Computed values

## HCl-dosed SiO2 (101) surface (α-cristobalite, initially 4.9 ≡Si-OH per nm², all single silanols) after adsorption of 3.7 HCl per nm², 1.63 nm² supercell
r2SCAN+rVV10 results
E_VBM − E_vac of the slab: -7.64 eV
conduction band edge position of the slab vs. vacuum: -2.27 eV